Computed values

Formula & Symmetry & Theory & Result \\
\hline
HgN2Br2 & C2/m & r2SCAN+rVV10 shifted to the HSE06 gap & refractive index at 589 nm at 7° to the c axis 1.80; refractive index at 589 nm for light polarized along b 1.80; n (λ = 589 nm, E nearly ⊥ bc) 2.08 \\
Y2Cu3Au & Imm2 & r2SCAN meta-GGA & imaginary dielectric function ε$_{2}$ (interband only) at 0.5 eV 138; imaginary dielectric function ε$_{2}$ (interband only) at 0.75 eV 68; imaginary dielectric function ε$_{2}$ (interband only) at 1 eV 31; imaginary dielectric function ε$_{2}$ (interband only) at 1.25 eV 18; imaginary dielectric function ε$_{2}$ (interband only) at 1.5 eV 20; imaginary dielectric function ε$_{2}$ (interband only) at 2 eV 12 \\